Si(110) with H termination away from the reaction site, reaction SiH2Cl* + H* → SiH2* + HCl(g) (elimination from an adsorbed fragment; the group's Cl leaves with the other site's H, and its Si atom bonds to that site) at two bonded surface atoms (Si-SiH2Cl and Si-H), lateral cell area of 1.25 nm² by r2SCAN+rVV10 (remark: not checked against measurements; a lower path may exist) -> activation energy E_a 2.81 eV, E_b,rev referenced to the adsorbed products 0.53 eV
amorphous SiO2 with 4.1 × 10¹⁴ Si-CH3 groups/cm², etch step (*O)3Si(CH3) + HF(g) + NH3(g) → (*O)2SiF(CH3) + *OH + NH3(g) (HF breaking the Si-O back bond, with NH3 as the proton's relay), at the Si atom initially coordinated to three O at 1.62, 1.64 and 1.67 Å and one C at 1.85 Å, breaking the 1.62 Å bond, 1.45 nm² supercell by HSE06-D3(BJ)//r2SCAN+rVV10 with a ωB97M-V cluster correction (remark: r2SCAN+rVV10 missed its lab check on barriers; may include the release of crowding strain; one patch of a glass that a learned potential made; one site of one small amorphous model) -> barrier height ΔE‡ above the adsorbed pre-reaction complex 0.63 eV, barrier height relative to the separated reactants -0.39 eV, reverse activation barrier with respect to the adsorbed final state 0.20 eV